Relaxed structures from a DFT study of Pd on Al's site in Al2SbAs (P-4m2)

They can include metastable forms and reference structures, such as a clean host or a free molecule. Learned potentials proposed many of the starting structures, and made any amorphous part.

A periodic cell (Al23As12PdSb12, atomic moments summing to 0.6 μB), relaxed in r2SCAN+rVV10 with forces of up to 0.16 eV/Å left:
48
Lattice="-4.1789 -8.3578 -5.9181 4.1789 -8.3578 5.9181 -8.3578 4.1789 5.9181" pbc="T T T"
Pd -4.157 -6.275 -4.077
As -6.4 -6.282 -3.021
Al -2.077 -12.585 -1.572
Al -6.273 -8.334 -1.637
Al -2.042 -8.329 -1.609
Al -6.286 -4.235 -1.636
Al -2.053 -4.235 -1.602
Sb -8.326 -8.365 0.016
Sb -4.166 -8.351 -0.048
Sb -8.331 -4.181 0.023
Sb -4.172 -4.215 -0.039
Sb 0.022 -16.529 0.05
Sb 0.025 -12.738 0.052
Al -4.164 -10.445 1.544
Al -8.329 -6.278 1.604
Al -4.178 -6.287 1.577
Al 0.01 -6.281 1.601
Al -8.22 -2.098 1.614
Al -4.12 -2.117 1.558
Al 0.01 -10.56 1.668
Al 0.059 -2.001 1.66
As -6.237 -10.45 2.93
As -2.087 -6.283 2.943
As -10.262 -2.103 2.931
As -2.109 -10.478 2.959
As 2.101 -10.468 3.01
As -10.387 -6.277 3.009
As -6.25 -6.296 2.98
As -6.159 -2.106 2.977
As -2.055 -2.086 2.951
Al -6.245 -12.496 4.338
Al -6.245 -8.407 4.336
Al -2.084 -8.375 4.303
Al -6.233 -4.2 4.327
Al -2.076 -4.185 4.297
Al -6.235 -0.007 4.334
Al 2.091 -8.343 4.352
Sb -4.154 -8.373 5.93
Sb -0.009 -8.36 5.922
Sb -8.327 -4.259 5.94
Sb -4.149 -4.193 5.927
Sb -0.005 -4.202 5.912
Sb -8.329 0.05 5.94
Al -4.203 -6.279 7.525
Al -0.112 -6.274 7.53
Al -4.17 -2.1 7.513
As -2.159 -6.259 8.925
As -6.263 -2.108 8.876

A periodic cell (Al47As24PdSb24, atomic moments summing to 0.6 μB), relaxed in r2SCAN+rVV10:
96
Lattice="0 8.3578 11.8363 8.3578 -12.5367 0 8.3578 12.5367 0" pbc="T T T"
Sb 8.349 -12.319 0.044
Sb 8.362 -8.578 0.038
Sb 8.36 -4.281 0.026
Sb 4.172 -4.176 0.005
Sb 12.537 -4.176 0.007
Sb 4.193 0.011 0.003
Sb 8.355 -0.021 0.018
Sb 12.512 0.012 0.003
Sb 4.195 4.173 -0.001
Sb 8.353 4.207 0.004
Sb 12.511 4.17 0.002
Sb 8.353 8.465 0.022
Al 8.36 -6.412 1.637
Al 4.185 -2.081 1.591
Al 8.362 -2.14 1.608
Al 12.537 -2.08 1.591
Al 4.277 2.095 1.609
Al 8.358 2.096 1.606
Al 12.44 2.091 1.614
Al 4.183 6.261 1.59
Al 8.357 6.317 1.601
Al 12.532 6.261 1.59
Al 8.358 10.586 1.64
Pd 8.36 -10.447 1.847
As 2.22 2.105 2.909
As 14.497 2.091 2.91
As 6.256 -6.296 2.967
As 10.459 -6.295 2.972
As 6.266 -2.099 2.966
As 10.452 -2.1 2.967
As 6.318 2.095 2.987
As 10.395 2.091 2.988
As 6.268 6.277 2.964
As 10.443 6.274 2.964
As 6.257 10.476 2.973
As 10.459 10.477 2.971
Al 6.267 -4.196 4.322
Al 10.446 -4.194 4.326
Al 6.277 -0.005 4.331
Al 10.439 -0.007 4.333
Al 14.597 0.049 4.305
Al 2.108 0.055 4.299
Al 2.114 4.141 4.319
Al 14.595 4.135 4.307
Al 6.273 4.188 4.339
Al 10.437 4.185 4.34
Al 6.271 8.369 4.321
Al 10.44 8.367 4.32
Sb 8.349 -8.363 5.888
Sb 8.354 -4.186 5.921
Sb 4.18 0.012 5.924
Sb 8.356 -0.005 5.937
Sb 12.529 0.004 5.93
Sb 8.353 4.179 5.943
Sb 12.527 4.179 5.944
Sb 4.182 8.352 5.918
Sb 8.355 8.364 5.923
Sb 12.528 8.351 5.915
Sb 8.353 12.567 5.882
Sb 4.185 4.183 5.951
Al 8.358 -6.28 7.505
Al 8.358 -2.098 7.519
Al 4.19 2.083 7.537
Al 8.358 2.08 7.535
Al 12.529 2.086 7.532
Al 4.183 6.28 7.537
Al 8.358 6.271 7.522
Al 12.536 6.276 7.533
Al 4.195 10.446 7.504
Al 12.519 10.446 7.499
Al 8.358 10.476 7.487
Al 8.359 14.64 7.497
As 6.248 -2.096 8.857
As 10.464 -2.098 8.858
As 6.28 2.065 8.918
As 10.439 2.073 8.907
As 2.076 6.289 8.895
As 6.277 6.262 8.898
As 10.437 6.262 8.894
As 14.637 6.286 8.894
As 6.28 10.453 8.874
As 10.433 10.454 8.873
As 6.277 14.642 8.878
As 10.437 14.644 8.881
Al 2.082 4.197 10.248
Al 14.628 4.194 10.248
Al 6.279 8.36 10.242
Al 10.432 8.358 10.239
Al 10.436 12.55 10.231
Al 6.274 12.55 10.231
Al 6.259 -0.052 10.267
Al 10.453 -0.043 10.256
Al 6.272 4.164 10.26
Al 10.443 4.165 10.255
Al 2.089 8.396 10.264
Al 14.616 8.393 10.262

A periodic cell (Al23As12PdSb12, charge -1), relaxed in HSE06:
48
Lattice="-4.1789 -8.3578 -5.9181 4.1789 -8.3578 5.9181 -8.3578 4.1789 5.9181" pbc="T T T"
As -6.335 -6.273 -2.96
As -2.085 -10.401 -2.933
Al -2.099 -12.556 -1.644
Al -6.308 -8.292 -1.59
Al -2.057 -8.289 -1.595
Al -6.321 -4.247 -1.591
Al -2.064 -4.223 -1.578
Sb 0.008 -8.458 0.032
Sb -8.371 -8.353 0.042
Sb -4.176 -8.339 -0.023
Sb -4.19 -4.18 -0.015
Sb -8.381 -4.141 0.039
Sb 0.008 -4.077 0.047
Al -4.152 -10.45 1.539
Al -0.004 -10.636 1.6
Al -4.179 -6.261 1.58
Al -0.015 -6.271 1.557
Al -8.371 -6.245 1.604
Al -4.152 -2.091 1.585
Al 0.011 -1.905 1.615
Pd 0.016 -14.622 1.677
Al -8.337 -2.076 1.662
As -6.237 -10.455 2.903
As -2.087 -6.275 2.95
As 2.058 -6.288 2.917
As -2.094 -10.497 2.957
As 2.078 -10.496 2.966
As -6.264 -6.261 2.957
As -10.379 -2.068 2.979
As -6.219 -2.079 2.977
As -2.077 -2.048 2.973
Al -6.262 -12.514 4.304
Al -6.241 -8.383 4.28
Al -2.081 -8.383 4.304
Al 2.054 -8.367 4.282
Al -6.265 -4.178 4.327
Al -2.065 -4.168 4.303
Al -6.269 0.015 4.341
Sb -8.383 -12.309 5.847
Sb -8.349 -8.592 5.833
Sb -4.169 -8.385 5.912
Sb -0.005 -8.347 5.921
Sb -4.161 -4.186 5.909
Sb 0.017 -4.214 5.91
Al -4.207 -6.285 7.498
Al -4.188 -2.099 7.509
Al -0.026 -6.276 7.563
As -2.142 -6.267 8.88

A periodic cell (Al23As12PdSb12, charge -2, net moment 1 μB), relaxed in HSE06:
48
Lattice="-4.1789 -8.3578 -5.9181 4.1789 -8.3578 5.9181 -8.3578 4.1789 5.9181" pbc="T T T"
As -6.336 -6.272 -2.952
As -2.099 -10.414 -2.939
Al -2.052 -12.536 -1.61
Al -6.3 -8.296 -1.599
Al -2.046 -8.304 -1.597
Al -2.053 -4.25 -1.591
Al -6.328 -4.247 -1.596
Sb -0.017 -16.569 -0.01
Sb -4.171 -8.352 -0.016
Sb -8.387 -4.155 0.039
Sb -4.183 -4.187 -0.025
Sb -8.361 -8.37 0.051
Sb 0.01 -8.428 0.051
Sb 0.008 -4.139 0.057
Al -0.007 -10.604 1.562
Al -4.178 -10.456 1.569
Al -8.371 -6.253 1.616
Al -4.177 -6.263 1.58
Al 0.007 -6.284 1.588
Al -4.145 -2.102 1.586
Al 0.016 -1.965 1.571
Pd 0.009 -14.645 1.724
Al -8.347 -2.097 1.673
As -6.256 -10.469 2.953
As -2.095 -10.49 2.955
As 2.059 -10.514 2.965
As -6.254 -6.268 2.962
As -2.087 -6.28 2.964
As 2.071 -6.3 2.972
As -10.385 -2.095 2.983
As -6.213 -2.097 2.978
As -2.068 -2.065 2.971
Al -6.307 -12.562 4.337
Al -6.302 -8.373 4.325
Al -2.089 -8.391 4.321
Al 2.113 -8.412 4.316
Al -6.268 -4.188 4.34
Al -2.069 -4.17 4.32
Al -6.268 -0.007 4.352
Sb -8.364 -8.545 5.905
Sb -4.187 -8.399 5.919
Sb 0.01 -8.358 5.916
Sb -4.164 -4.196 5.933
Sb 0.024 -4.212 5.917
Al -4.215 -6.308 7.518
Al -4.193 -2.107 7.543
Al -0.018 -6.287 7.563
As -2.131 -6.297 8.877

A periodic cell (Al23As12PdSb12, charge +3), relaxed in HSE06:
48
Lattice="-4.1789 -8.3578 -5.9181 4.1789 -8.3578 5.9181 -8.3578 4.1789 5.9181" pbc="T T T"
Sb -4.148 -8.201 -5.758
Pd -4.159 -6.254 -4.038
As -6.397 -6.267 -3.061
Al -6.255 -8.378 -1.683
Al -6.244 -4.169 -1.697
Al -2.083 -12.588 -1.582
Al -2.094 -8.379 -1.643
Al -2.099 -4.171 -1.641
Sb -4.187 -8.341 -0.063
Sb -4.183 -12.517 -0.017
Sb -8.328 -8.35 -0.042
Sb -8.33 -4.22 -0.021
Sb -4.193 -4.203 -0.045
Sb 0.055 -12.676 0.15
Al -4.19 -10.416 1.537
Al -8.202 -2.104 1.514
Al -4.162 -2.114 1.537
Al -8.315 -6.301 1.58
Al -4.177 -6.285 1.562
Al 0.019 -6.267 1.599
Al 0.002 -10.449 1.697
Al 0.045 -2.081 1.696
As -6.268 -10.429 2.924
As -2.134 -10.424 2.938
As -2.08 -6.26 2.91
As -10.278 -2.106 2.89
As -2.089 -2.109 2.926
As 2.118 -10.407 3.001
As -10.367 -6.306 2.986
As -6.254 -6.3 2.962
As -6.198 -2.102 2.971
Al -6.23 -12.469 4.293
Al -6.212 -8.397 4.305
Al -2.09 -8.329 4.26
Al 2.081 -8.295 4.342
Al -6.237 -4.204 4.287
Al -2.095 -4.189 4.271
Al -6.247 0 4.291
Sb -0.024 -8.354 5.923
Sb -4.137 -8.331 5.939
Sb -8.339 -4.217 5.88
Sb -4.154 -4.173 5.905
Sb -8.35 0.043 5.887
Al -0.162 -6.242 7.445
Al -4.202 -6.234 7.501
Al -4.165 -2.081 7.471
As -2.155 -6.235 8.926
As -6.239 -2.083 8.857

A periodic cell (Al23As12PdSb12, charge -3), relaxed in HSE06 with forces of up to 0.10 eV/Å left:
48
Lattice="-4.1789 -8.3578 -5.9181 4.1789 -8.3578 5.9181 -8.3578 4.1789 5.9181" pbc="T T T"
Pd -4.215 -6.47 -4.068
As -2.094 -10.42 -2.948
As -6.374 -6.203 -2.948
Al -6.234 -8.252 -1.674
Al -1.979 -12.516 -1.579
Al -2.047 -8.293 -1.633
Al -6.347 -4.193 -1.593
Al -2.035 -4.246 -1.6
Sb -0.017 -16.673 0.017
Sb -4.142 -12.54 -0.017
Sb -8.308 -8.36 0.021
Sb 0.009 -8.442 0.038
Sb -4.158 -8.342 -0.023
Sb -4.179 -4.167 -0.041
Sb -8.403 -4.136 0.048
Sb -0.018 -12.814 0.095
Sb 0.027 -4.224 0.057
Al -0.015 -10.621 1.512
Al 0.037 -2.047 1.534
Al -4.205 -10.44 1.58
Al -8.365 -6.252 1.606
Al 0.028 -6.334 1.604
Al -4.178 -6.246 1.569
Al -4.141 -2.086 1.576
Al -8.365 -2.075 1.679
As -2.1 -10.456 2.94
As -2.052 -2.058 2.943
As -6.276 -10.457 2.981
As 2.034 -10.514 2.951
As -6.247 -6.26 2.959
As -2.088 -6.259 2.962
As 2.088 -6.299 2.998
As -10.402 -2.081 2.978
As -6.211 -2.086 2.968
Al -2.099 -8.367 4.32
Al 2.146 -8.434 4.327
Al -6.266 -4.178 4.335
Al -2.066 -4.141 4.317
Al -6.338 -12.576 4.352
Al -6.381 -8.352 4.368
Al -6.246 -0.003 4.353
Sb -4.207 -8.38 5.907
Sb 0.015 -8.342 5.904
Sb -4.163 -4.182 5.934
Al -4.231 -6.3 7.522
Al -0.03 -6.264 7.545
Al -4.194 -2.082 7.544
As -2.133 -6.295 8.864

A periodic cell (Al23As12PdSb12, charge +2, net moment 1 μB), relaxed in HSE06:
48
Lattice="-4.1789 -8.3578 -5.9181 4.1789 -8.3578 5.9181 -8.3578 4.1789 5.9181" pbc="T T T"
Sb -4.161 -8.196 -5.767
Pd -4.172 -6.258 -4.005
As -6.433 -6.274 -3.084
Al -6.274 -8.368 -1.679
Al -6.265 -4.188 -1.695
Al -2.094 -12.592 -1.554
Al -2.097 -8.363 -1.642
Al -2.104 -4.187 -1.639
Sb -4.197 -8.343 -0.065
Sb -4.202 -4.209 -0.052
Sb -8.332 -8.353 -0.025
Sb -8.326 -4.214 -0.017
Sb 0.032 -12.686 0.138
Al -4.203 -10.421 1.538
Al -8.19 -2.102 1.526
Al -4.161 -2.115 1.533
Al -8.331 -6.295 1.589
Al -4.195 -6.287 1.563
Al 0.002 -6.269 1.6
Al -0.01 -10.465 1.697
Al 0.034 -2.072 1.695
As -6.274 -10.429 2.936
As -2.144 -10.432 2.939
As -2.098 -6.267 2.916
As -10.271 -2.104 2.864
As -2.098 -2.11 2.931
As 2.099 -10.41 3.012
As -10.386 -6.308 2.999
As -6.268 -6.303 2.974
As -6.19 -2.101 2.973
Al -6.249 -12.464 4.331
Al -6.233 -8.4 4.338
Al -2.106 -8.339 4.275
Al -6.246 -4.201 4.301
Al -2.111 -4.191 4.283
Al -6.253 -0.001 4.312
Al 2.073 -8.296 4.369
Sb -0.044 -8.351 5.919
Sb -4.149 -8.334 5.938
Sb -8.355 -4.223 5.89
Sb -4.172 -4.176 5.915
Sb -0.033 -4.17 5.903
Sb -8.363 0.042 5.894
Al -4.219 -6.24 7.514
Al -0.197 -6.249 7.467
Al -4.179 -2.084 7.487
As -2.186 -6.233 8.945
As -6.26 -2.086 8.87

A periodic cell (Al23As12PdSb12, charge -1, net moment 2 μB), relaxed in HSE06:
48
Lattice="-4.1789 -8.3578 -5.9181 4.1789 -8.3578 5.9181 -8.3578 4.1789 5.9181" pbc="T T T"
Pd -4.171 -6.263 -4.037
As -6.423 -6.271 -3.044
Al -6.296 -8.315 -1.662
Al -6.308 -4.228 -1.667
Al -2.049 -12.546 -1.565
Al -2.051 -8.313 -1.636
Al -2.059 -4.229 -1.635
Sb -4.183 -8.342 -0.066
Sb -4.188 -4.199 -0.069
Sb -8.34 -8.36 0.01
Sb 0.009 -8.394 0.013
Sb -8.347 -4.171 -0.002
Sb 0.003 -4.147 0.016
Sb 0.001 -16.567 0.083
Sb 0.004 -12.679 0.076
Al -4.202 -10.431 1.546
Al -4.137 -2.106 1.539
Al -0.006 -10.517 1.597
Al -8.353 -6.261 1.594
Al -4.189 -6.269 1.553
Al 0.011 -6.269 1.586
Al -8.245 -2.092 1.595
Al 0.036 -2.02 1.594
As -2.12 -10.457 2.929
As -2.096 -6.267 2.929
As -10.287 -2.092 2.907
As -2.072 -2.083 2.932
As 2.069 -10.454 2.984
As -6.268 -10.442 2.955
As -10.425 -6.265 2.983
As -6.259 -6.28 2.961
As 2.084 -6.276 2.976
As -6.178 -2.091 2.959
Al -2.103 -8.364 4.287
Al -6.26 -4.184 4.316
Al -2.095 -4.17 4.293
Al -6.26 0 4.332
Al -6.303 -12.512 4.36
Al -6.299 -8.372 4.353
Al 2.121 -8.356 4.363
Sb -4.171 -8.361 5.913
Sb -0.022 -8.348 5.897
Sb -4.174 -4.179 5.921
Sb -0.013 -4.184 5.896
Al -4.228 -6.273 7.515
Al -0.131 -6.264 7.507
Al -4.19 -2.089 7.522
As -2.174 -6.257 8.907

A periodic cell (Al23As12PdSb12, charge +1, net moment 2 μB), relaxed in HSE06:
48
Lattice="-4.1789 -8.3578 -5.9181 4.1789 -8.3578 5.9181 -8.3578 4.1789 5.9181" pbc="T T T"
As -6.359 -6.265 -2.958
Al -2.108 -12.577 -1.608
Al -6.279 -8.36 -1.614
Al -2.093 -8.362 -1.594
Al -6.277 -4.179 -1.612
Al -2.096 -4.171 -1.59
Sb 0.005 -16.55 0.019
Sb -4.19 -8.347 -0.022
Sb -8.362 -4.182 0.007
Sb -4.191 -4.189 -0.011
Al -4.175 -10.442 1.551
Al -8.351 -6.274 1.59
Al -4.187 -6.275 1.584
Al -0.006 -6.27 1.583
Al -8.304 -2.086 1.581
Al -4.176 -2.095 1.571
Al -0.004 -10.536 1.657
Al 0.014 -2.002 1.66
Pd 0.007 -14.621 1.752
As -6.259 -10.446 2.918
As -2.09 -6.269 2.936
As -2.113 -10.453 2.954
As 2.103 -10.444 2.976
As -10.416 -6.273 2.982
As -6.274 -6.285 2.963
As -10.351 -2.088 2.98
As -6.241 -2.093 2.971
As -2.098 -2.086 2.951
Al -6.243 -12.5 4.295
Al -6.23 -8.394 4.299
Al -2.09 -8.353 4.297
Al 2.06 -8.327 4.313
Al -6.26 -4.193 4.31
Al -2.092 -4.183 4.297
Al -6.265 0.007 4.311
Sb -8.34 -8.519 5.929
Sb -4.162 -8.357 5.918
Sb -0.014 -8.355 5.916
Sb -8.35 -4.246 5.914
Sb -4.173 -4.183 5.905
Sb -0.008 -4.182 5.902
Sb -4.184 0.006 5.915
Sb -8.352 0.065 5.921
Al -4.195 -6.262 7.496
Al -0.067 -6.26 7.491
Al -4.177 -2.094 7.485
As -6.269 -2.094 8.843
As -2.129 -6.254 8.89

A periodic cell (Al23As12PdSb12, charge +1), relaxed in HSE06 with forces of up to 0.18 eV/Å left:
48
Lattice="-4.1789 -8.3578 -5.9181 4.1789 -8.3578 5.9181 -8.3578 4.1789 5.9181" pbc="T T T"
Pd -4.17 -6.261 -3.964
As -6.461 -6.276 -3.119
Al -6.277 -8.348 -1.676
Al -2.085 -8.342 -1.654
Al -6.269 -4.21 -1.688
Al -2.091 -4.203 -1.647
Al -2.095 -12.597 -1.539
Sb -4.189 -8.341 -0.074
Sb -4.188 -4.21 -0.061
Sb -8.33 -8.349 -0.023
Sb -8.312 -4.209 -0.019
Sb 0.016 -16.542 0.137
Sb 0.017 -12.703 0.125
Al -4.192 -10.423 1.531
Al -8.158 -2.097 1.533
Al -4.141 -2.112 1.531
Al -8.341 -6.288 1.588
Al -4.199 -6.286 1.558
Al -0.008 -6.269 1.588
Al -0.012 -10.477 1.675
Al 0.034 -2.059 1.676
As -10.237 -2.099 2.824
As -6.264 -10.431 2.933
As -2.132 -10.443 2.939
As -2.104 -6.271 2.921
As -2.085 -2.103 2.935
As 2.081 -10.412 3.01
As -10.4 -6.306 3.002
As -6.274 -6.304 2.979
As -6.165 -2.095 2.972
Al -2.101 -8.348 4.291
Al -6.245 -4.195 4.31
Al -2.11 -4.188 4.293
Al -6.254 0.004 4.328
Al -6.256 -12.458 4.361
Al -6.249 -8.407 4.361
Al 2.08 -8.296 4.386
Sb -4.152 -8.335 5.924
Sb -0.042 -8.349 5.913
Sb -8.359 -4.221 5.886
Sb -4.177 -4.18 5.917
Sb -0.042 -4.176 5.902
Sb -8.367 0.041 5.897
Al -0.219 -6.253 7.483
Al -4.229 -6.248 7.517
Al -4.179 -2.084 7.485
As -6.271 -2.088 8.867
As -2.21 -6.226 8.953

A periodic cell (Al23As12PdSb12, net moment 3 μB), relaxed in HSE06:
48
Lattice="-4.1789 -8.3578 -5.9181 4.1789 -8.3578 5.9181 -8.3578 4.1789 5.9181" pbc="T T T"
As -6.334 -6.265 -2.957
Al -2.068 -12.547 -1.588
Al -6.276 -8.357 -1.624
Al -2.087 -8.357 -1.605
Al -6.28 -4.178 -1.624
Al -2.09 -4.184 -1.608
Sb 0.009 -16.641 0.049
Sb 0.013 -12.608 0.041
Sb -4.187 -8.353 -0.021
Sb -8.364 -4.18 -0.004
Sb -4.188 -4.184 -0.023
Al -0.001 -10.485 1.609
Al -4.19 -10.443 1.57
Al -8.356 -6.269 1.587
Al -4.183 -6.268 1.576
Al 0.009 -6.268 1.59
Al -8.329 -2.09 1.583
Al -4.173 -2.094 1.568
Al 0.015 -2.053 1.612
Pd -0.001 -14.621 1.723
As -6.272 -10.446 2.949
As -2.106 -10.442 2.945
As -2.088 -6.268 2.941
As -2.091 -2.094 2.945
As 2.092 -10.447 2.966
As -10.43 -6.271 2.97
As -6.268 -6.276 2.953
As -10.382 -2.095 2.971
As -6.245 -2.094 2.958
Al -6.28 -12.524 4.319
Al -6.275 -8.369 4.321
Al -2.094 -8.355 4.304
Al 2.107 -8.353 4.332
Al -6.266 -4.187 4.312
Al -2.09 -4.18 4.306
Al -6.267 0.001 4.313
Sb -4.177 -8.357 5.913
Sb -0.002 -8.356 5.905
Sb -8.354 -4.203 5.919
Sb -4.176 -4.178 5.912
Sb 0.002 -4.179 5.904
Sb -8.355 0.024 5.918
Sb -4.178 -0.001 5.915
Al -4.196 -6.268 7.502
Al -0.042 -6.266 7.494
Al -4.183 -2.09 7.506
As -2.115 -6.263 8.88
As -6.264 -2.093 8.879

A periodic cell (Al23As12PdSb12, net moment 1 μB), relaxed in HSE06:
48
Lattice="-4.1789 -8.3578 -5.9181 4.1789 -8.3578 5.9181 -8.3578 4.1789 5.9181" pbc="T T T"
Pd -4.163 -6.263 -4.073
As -6.417 -6.274 -3.039
Al -2.101 -12.576 -1.59
Al -6.296 -8.319 -1.636
Al -2.057 -8.317 -1.621
Al -6.296 -4.229 -1.64
Al -2.062 -4.219 -1.616
Sb -4.177 -8.326 -0.061
Sb -0.006 -16.499 0.035
Sb 0.003 -12.749 0.027
Sb -8.355 -8.349 0.008
Sb -8.348 -4.177 0.008
Sb -4.178 -4.207 -0.05
Sb 0.003 -4.109 0.015
Al -4.174 -10.429 1.525
Al -4.143 -2.107 1.549
Al -0.01 -10.558 1.644
Al -8.352 -6.267 1.594
Al -4.187 -6.274 1.572
Al -0.014 -6.27 1.572
Al -8.24 -2.09 1.597
Al 0.029 -1.979 1.646
As -2.121 -10.47 2.948
As -6.248 -10.444 2.91
As -2.094 -6.267 2.942
As 2.068 -6.275 2.929
As -10.282 -2.088 2.913
As -2.08 -2.072 2.947
As 2.078 -10.452 2.994
As -10.415 -6.266 2.997
As -6.268 -6.288 2.973
As -6.183 -2.089 2.971
Al -6.263 -12.486 4.331
Al -6.252 -8.401 4.324
Al -2.091 -8.365 4.295
Al 2.068 -8.327 4.333
Al -6.259 -4.186 4.319
Al -2.093 -4.169 4.301
Al -6.265 0.007 4.331
Sb -4.162 -8.362 5.917
Sb -0.025 -8.348 5.914
Sb -8.35 -4.254 5.923
Sb -4.176 -4.184 5.916
Sb -0.019 -4.192 5.902
Al -4.224 -6.269 7.508
Al -0.13 -6.262 7.517
Al -4.187 -2.089 7.497
As -2.181 -6.246 8.914

A periodic cell (Al23As12PdSb12, charge -1), relaxed in DD-RSH-CAM:
48
Lattice="-4.1789 -8.3578 -5.9181 4.1789 -8.3578 5.9181 -8.3578 4.1789 5.9181" pbc="T T T"
As -6.335 -6.274 -2.964
As -2.084 -10.4 -2.931
Al -2.098 -12.556 -1.645
Al -6.31 -8.291 -1.591
Al -2.055 -8.287 -1.597
Al -6.323 -4.25 -1.593
Al -2.062 -4.225 -1.579
Sb 0.008 -8.462 0.034
Sb -8.371 -8.354 0.043
Sb -4.176 -8.339 -0.025
Sb -4.19 -4.179 -0.018
Sb -8.38 -4.139 0.042
Sb 0.008 -4.074 0.048
Al -4.152 -10.449 1.54
Al -0.003 -10.641 1.602
Al -4.18 -6.26 1.579
Al -0.015 -6.271 1.557
Al -8.371 -6.245 1.605
Al -4.15 -2.091 1.585
Al 0.012 -1.899 1.617
Pd 0.016 -14.622 1.668
Al -8.335 -2.076 1.666
As -6.237 -10.456 2.903
As -2.087 -6.275 2.95
As 2.057 -6.289 2.918
As -2.095 -10.498 2.958
As 2.078 -10.498 2.968
As -6.263 -6.261 2.957
As -10.38 -2.068 2.975
As -6.216 -2.079 2.977
As -2.076 -2.048 2.974
Al -6.261 -12.513 4.304
Al -6.241 -8.383 4.279
Al -2.081 -8.383 4.303
Al 2.054 -8.367 4.282
Al -6.266 -4.178 4.326
Al -2.064 -4.168 4.302
Al -6.269 0.015 4.34
Sb -8.383 -12.304 5.847
Sb -8.349 -8.597 5.833
Sb -4.169 -8.386 5.912
Sb -0.006 -8.346 5.923
Sb -4.161 -4.185 5.909
Sb 0.017 -4.215 5.911
Al -4.209 -6.285 7.499
Al -4.189 -2.1 7.511
Al -0.029 -6.276 7.566
As -2.145 -6.266 8.882

A periodic cell (Al23As12PdSb12, charge -2, net moment 1 μB), relaxed in DD-RSH-CAM:
48
Lattice="-4.1789 -8.3578 -5.9181 4.1789 -8.3578 5.9181 -8.3578 4.1789 5.9181" pbc="T T T"
As -6.34 -6.272 -2.953
As -2.1 -10.413 -2.939
Al -2.05 -12.534 -1.611
Al -6.303 -8.296 -1.599
Al -2.042 -8.304 -1.597
Al -2.05 -4.25 -1.591
Al -6.331 -4.247 -1.596
Sb -0.018 -16.565 -0.009
Sb -4.171 -8.352 -0.018
Sb -8.389 -4.155 0.041
Sb -4.183 -4.186 -0.028
Sb -8.362 -8.37 0.053
Sb 0.011 -8.428 0.053
Sb 0.009 -4.139 0.059
Al -0.007 -10.605 1.56
Al -4.178 -10.456 1.569
Al -8.371 -6.253 1.618
Al -4.176 -6.262 1.579
Al 0.008 -6.284 1.59
Al -4.144 -2.101 1.586
Al 0.016 -1.964 1.568
Pd 0.009 -14.645 1.724
Al -8.343 -2.096 1.675
As -6.256 -10.469 2.955
As -2.094 -10.49 2.955
As 2.057 -10.515 2.964
As -6.252 -6.268 2.962
As -2.087 -6.28 2.964
As 2.071 -6.301 2.974
As -10.381 -2.094 2.982
As -6.21 -2.097 2.978
As -2.066 -2.064 2.97
Al -6.308 -12.563 4.337
Al -6.304 -8.372 4.325
Al -2.089 -8.392 4.32
Al 2.115 -8.414 4.316
Al -6.268 -4.188 4.34
Al -2.068 -4.17 4.319
Al -6.268 -0.007 4.351
Sb -8.365 -8.549 5.906
Sb -4.187 -8.4 5.919
Sb 0.011 -8.358 5.915
Sb -4.164 -4.196 5.933
Sb 0.025 -4.212 5.916
Al -4.217 -6.308 7.518
Al -4.194 -2.108 7.545
Al -0.022 -6.288 7.563
As -2.133 -6.297 8.877

A periodic cell (Al23As12PdSb12, charge +3), relaxed in DD-RSH-CAM:
48
Lattice="-4.1789 -8.3578 -5.9181 4.1789 -8.3578 5.9181 -8.3578 4.1789 5.9181" pbc="T T T"
Sb -4.147 -8.19 -5.751
Pd -4.159 -6.254 -4.023
As -6.405 -6.266 -3.071
Al -6.253 -8.372 -1.692
Al -2.096 -8.374 -1.651
Al -6.242 -4.174 -1.705
Al -2.077 -12.588 -1.578
Al -2.101 -4.176 -1.649
Sb -4.187 -8.342 -0.063
Sb -4.184 -12.517 -0.018
Sb -8.325 -8.349 -0.042
Sb -8.327 -4.221 -0.023
Sb -4.192 -4.203 -0.045
Sb 0.054 -12.687 0.156
Al -4.191 -10.417 1.539
Al -8.195 -2.105 1.513
Al -4.159 -2.113 1.537
Al -8.316 -6.3 1.582
Al -4.177 -6.285 1.563
Al 0.02 -6.267 1.6
Al 0.001 -10.456 1.698
Al 0.047 -2.074 1.695
As -6.268 -10.429 2.925
As -2.134 -10.425 2.939
As -2.081 -6.26 2.91
As -10.27 -2.106 2.881
As -2.087 -2.107 2.926
As 2.116 -10.407 3.004
As -10.367 -6.307 2.988
As -6.254 -6.302 2.963
As -6.193 -2.102 2.972
Al -6.235 -12.468 4.298
Al -6.218 -8.398 4.309
Al -2.091 -8.33 4.259
Al 2.088 -8.295 4.347
Al -6.238 -4.205 4.284
Al -2.096 -4.188 4.269
Al -6.247 0.001 4.288
Sb -0.023 -8.354 5.921
Sb -4.137 -8.331 5.938
Sb -8.34 -4.22 5.879
Sb -4.154 -4.173 5.907
Sb -8.352 0.045 5.886
Al -0.17 -6.243 7.445
Al -4.205 -6.236 7.504
Al -4.166 -2.081 7.474
As -2.16 -6.233 8.929
As -6.239 -2.084 8.859
